First-principles data

chalcopyrite CuGaSe2 in I-42d, neutral Ga interstitial, 32-atom cell by PBEsol -> maximum host-atom displacement 1.784 Å
ordered Hf4.5Ti0.5In in P4/mmm, H_i (q = 0) defect, 24-atom cell by r2SCAN -> maximum host-atom displacement 0.037 Å
Na2AgPO4 in I-42m, V_P (q = 0) defect, 32-atom cell by r2SCAN -> maximum host-atom displacement 1.920 Å
Ba2BiNbO6 in R-3, neutral O vacancy, 30-atom cell by HSE06 -> maximum host-atom displacement 0.665 Å